bare amorphous InGaZnO4, reaction Ta(NMe2)5 → Ta(NMe2)4* + NMe2* (dissociative adsorption), 1.16 nm² supercell by RPBE//r2SCAN+rVV10 (remark: not checked against measurements; one patch of a glass that a learned potential made) => reactant adsorption energy (negative if bound) 0.12 eV
SiH3F adsorbed on Si-terminated PtSi(011) (axes b < a < c) by rev-vdW-DF2 => F-Si bond length of the adsorbed species 1.61 Å, Si-H bond length of the adsorbed species 1.49 Å
neutral Nb atom interacting with a neutral Re atom in vacuum, lowest electronic state found, head-on collision, vs. center-of-mass energy by scalar-relativistic ωB97M-V (remark: not checked against measurements) => r_min(E = 300 eV) 0.939 Å, r_min(E = 1000 eV) 0.710 Å, r_min(E = 3000 eV) 0.523 Å
Ta(NH2)Cp(CO) adsorbed on N-terminated ε-TaN(10-11) by r2SCAN+rVV10//rev-vdW-DF2 (remark: the same calculation in rev-vdW-DF2 missed its lab check) => formation energy referenced to solid Ta and gas-phase CH₄, H₂O, NH₃ and H₂ 2.87 eV
the gas-phase reaction SbH2(OiPr) → SbH + iPrOH by ωB97M-V//PBE0-D3(BJ) (remark: not checked against measurements; the products need a change of spin) => single-step barrier height in enthalpy at 298 K 192.9 kJ mol⁻¹, Δ‡G (one step, 298 K, 1 bar) 194 kJ mol⁻¹, Δ‡G (one step, 500 K, 1 bar) 194 kJ mol⁻¹, Δ‡G (one step, 700 K, 1 bar) 194 kJ mol⁻¹
β-Si3N4 (space group P63/m), Al on Si's site, net spin 1 μB at charge 0 and 0 μB at charge -1 by DD-r2SCAN (remark: from an extrapolated curve; such barriers missed their lab check, and real ones can be far lower) => ΔE_b for hole capture, q = -1 (classical, from potential energy curves along the configuration coordinate) 0.03 eV, nonradiative hole capture barrier in the Marcus approximation, charge state -1 before capture 0.01 eV
gas-phase reaction Ga(iPr-amd) + H2O → Ga(OH) + HiPr-amd, iPr-amd: N,N'-diisopropylacetamidinato by transition-state theory on r2SCAN-D4//PBE0-D3(BJ) (remark: not checked against measurements; the saddle lies below the separated products; the reactants first form a complex; the barrier from the reactants' complex may be much higher) => log10 of the pseudo-first-order rate constant in s⁻¹ at 100 Pa of co-reactant and 200 °C 3.9, log10 of the pseudo-first-order rate constant in s⁻¹ at 100 Pa of co-reactant and 300 °C 3.5, log10 of the pseudo-first-order rate constant in s⁻¹ at 100 Pa of co-reactant and 400 °C 3.2
non-crystalline SiBCN with 8 atom % H (represented by Si₂₈B₂₄N₅₄C₈H₁₀), reaction B-C + HF → B-F + H-C of one molecule with one B-C bond, at one 1.61 Å bond picked as typical, with the attacked B bonded to 2 N and 1 C, and the leaving C to 1 B and 3 Si at angles of 102°, 110° and 132° to the bond, at the transition state by r2SCAN+rVV10 (remark: the glass is a bond-switching model) => imaginary vibrational frequency with the remaining glass atoms frozen 818 1/cm, distance between the attacked B and the leaving C 1.88 Å, distance between the attacked B and the F of the molecule 1.87 Å, distance between the F of the molecule and the transferred H 1.24 Å, interatomic distance between the departing C and the migrating H 1.30 Å
m-HfO₂ (110) slab in vacuum (P21/c, 8 cation layers), HCl coverage of 1 per 38 Å² on each side by r2SCAN+rVV10 (remark: not checked against measurements) => eff. coordination no., cation layer 1 from the surface, avg. of both faces 5.9, eff. coordination no., cation layer 2 from the surface, avg. of both faces 6.8, eff. coordination no., cation layer 3 from the surface, avg. of both faces 6.7, eff. coordination no., cation layer 4 from the surface, avg. of both faces 6.8
TiN(111)/orthorhombic Hf₀.₅Zr₀.₅O₂/TiN(111) stack with 5.6 additional O atoms per nm², O atom (bonded to 2 Zr at 2.05 to 2.10 Å and 1 Hf at 2.10 Å; 2.9 Å from the defect's centre; 3.6 Å into the orthorhombic Hf0.5Zr0.5O2 from the electrode's outer plane that the polarization points away from) at an O vacancy (1.3 Å outside the electrode's outer plane that the polarization points away from) in a stack by PBEsol ΔSCF on r2SCAN geometries (remark: atoms' shifts narrowly missed their lab check; one small model of the interface; the oxide has a head-to-head domain wall; the oxide's binding energies are probably too high) => O 1s CEBE (zero at E_F, scale calibrated to one measured line) 531.32 eV
Si_Al at the Σ3 (111)[11̄0] STGB in CsCl-type IrAl, 0.62 nm² per solute atom by DFT-PBEsol (remark: not checked against measurements; the fracture surfaces are metastable) => ΔW_sep per solute atom (Rice-Wang), solute at the most stable site of either fracture surface, negative for embrittlement -0.62 eV
α-Al₂O₃, H interstitial neighboring a C-for-Al substitution, charge state +2 by DFT-r2SCAN (remark: such values missed their lab check) => O 1s binding energy shift relative to defect-free bulk in the initial-state approximation (single atom 1.6 Å from the defect centre) 0.48 eV, initial-state O 1s ΔBE referenced to the defect-free host (1 atom, distance to defect center 1.9 Å, algebraic minimum over 2 nonequivalent sites at that distance) 0.44 eV, initial-state O 1s core-level binding energy shift relative to the pristine crystal for an atom 1.9 Å from the defect center (higher value of 2 inequivalent site types at that distance) 3.32 eV, O 1s binding energy shift relative to defect-free bulk in the initial-state approximation (single atom 2.0 Å from the defect centre) 3.31 eV, O 1s binding energy shift relative to defect-free bulk in the initial-state approximation (single atom 2.1 Å from the defect centre) 3.32 eV, initial-state O 1s ΔBE referenced to the defect-free host (1 atom, distance to defect center 3.1 Å, algebraic minimum over 2 nonequivalent sites at that distance) 0.39 eV
cubic SiC (3C, F-43m) with 3.12% of the silicon atoms replaced by arsenic (1.5×10²¹ cm⁻³), periodically repeated neutral dopants, lattice constants fixed at the undoped r2SCAN values by DFT-r2SCAN (remark: the same calculation in HSE06 missed its lab check) => relative change in optical effective mass due to spin-orbit coupling for the undoped host with rigid bands at the same electron density 0.0 %
vapor-phase oxidative addition (OA) step IrH(CO)₃ + SiH₂Cl₂ → IrH₂(SiHCl₂)(CO)₃ by PBE0-D3(BJ)//ωB97X-D3(BJ) (remark: the same calculation in ωB97M-V missed its lab check on transition metals' reaction enthalpies) => molar reaction enthalpy Δ_rH at T = 298 K -133.2 kJ mol⁻¹
aqueous cleavage of the Ti-N bond of Ti(OOH)(OH)2-NHTi(OH)3 (a cluster model of titanium nitride in peroxide) by acid hydrolysis with H3O⁺, hydrolysis reaction, 3 additional explicit waters, etchant concentration 1 mol/L by ωB97M-V/SMD//B3LYP-D4 (remark: this method missed its lab check; includes the metal's uptake of water; the metal may hold too few waters; forms with a further bridge, which can be much lower, were left out) => ΔG(separated reactants → reactant complex) at 25 °C -15.4 kJ mol⁻¹, Gibbs free energy of activation for Ti–N bond cleavage at 25 °C relative to the separated reactants 22.5 kJ mol⁻¹, ΔG_PC relative to isolated reactants (T = 25 °C) -72.5 kJ mol⁻¹
gaseous Fe(CO)2(NO), name: dicarbonyl(nitrosyl)iron by r2SCAN-D4//ωB97X-D3(BJ) (remark: not checked against measurements) => vertical ionization energy 8.00 eV, adiabatic ionization energy 7.69 eV, EA_v 1.60 eV
In4AsP3 (space group P-43m), interstitial Ta, an ordered alloy by DD-RSH-CAM + a hydrogenic model with r2SCAN's band mass (remark: a lower state may be missing; spin-orbit coupling matters here, and is left out; less sure for a partly filled d or f shell; this method missed its lab check) => ε(+/0) − E_v 1.18 eV, E_c − ε(+/0) 0.00 eV
dissociative electron capture by gaseous AsOF₃ to give AsF₃ + O⁻ by B2GP-PLYP-D3(BJ)//ωB97X-D3(BJ) (remark: not checked against measurements) => thermodynamic energy threshold E_thr at 0 K 1.36 eV
the gas-phase reaction GeCl3(OtBu) → GeCl3(OH) + Me2C=CH2 by ωB97M(2)//PBE0-D3(BJ) (remark: not checked against measurements) => single-step barrier height in enthalpy at 298 K 199.9 kJ mol⁻¹
the reaction Al(CH3)Br2* → AlBr2* + CH3* on Mo(110) by RPBE//rev-vdW-DF2 (remark: a lower path, on which other bonds change too, may exist; only an estimate, as no saddle converged; a reactant or product has no intact minimum) => saddle-point energy with respect to the gaseous reactant 0.74 eV
the aqueous cleavage of the Sn-O bond of Sn(CH3)(OH)2-OSn(OH)2CH3 (a cluster model of a tin-oxo resist) by F⁻, 3 further explicit waters, etchant at 1 mol/L, a path on which the metal first binds the new group by LC-ωPBE-D3(BJ)/SMD//B3LYP-D4 (remark: this method missed its lab check; in ωB97M-V/SMD it lies below a neighboring minimum, so is no barrier from that side; includes the metal's uptake of water; the metal may hold too few waters; forms with a further bridge, which can be much lower, were left out) => ΔG of TS1 for Sn-F bond formation at 25 °C with respect to the separate reactants 24.8 kJ mol⁻¹
C (space group Fd-3m), recoiling C atom, bonded to 4 C, 184-atom cell at 0 K, kicked about 3° off [-1-1-1], 69° from pointing at a bonded neighbour, on a line that passes 0.2 Å from the C atom 4.6 Å ahead, one trajectory after a recoil of 32.6 eV by DFT-r2SCAN (remark: not checked against measurements; run without spin, though a magnetic state lies lower) => stored energy of the relaxed damage 18.31 eV
phosphosilicate glass with one P to eight Si (modelled as Si32P4O74), one Ne atom, at one cell's lowest site, centred 2.96 Å from the nearest atom of the undisturbed glass, closest contact Ne to O 2.97 Å, at rest by r2SCAN+rVV10 (remark: the glass is a bond-switching model) => Ne Bader charge -0.02 e, maximum atomic displacement of the glass 0.02 Å, glass-network distortion energy ΔE_dist 0.00 eV
the aqueous cleavage of the Si-C bond of Si(OSiH3)(OH)2-CH3 (a cluster model of a low-k organosilicate) by acid hydrolysis with H3O⁺, 3 further explicit waters, etchant at 1 mol/L, dissociative path by PBE0-D3(BJ)/SMD//B3LYP-D4 (remark: this method missed its lab check; the change with temperature is unreliable; probably too high, as the hydronium must stay beside the bond) => log₁₀(k_TST/s⁻¹) per bond (80 °C, [etchant] = 1 M) -13.6, log₁₀(k_TST/s⁻¹) per bond (160 °C, [etchant] = 1 M) -10.5